Computed values

r²SCAN predicts that the (0001) surface of YPt2In [P63/mmc] has a surface energy σ of 1.32 J/m^2.

r²SCAN gives the (111) surface of Mo6Fe3NiN2 [P21] a surface energy σ of 2.73 J/m^2.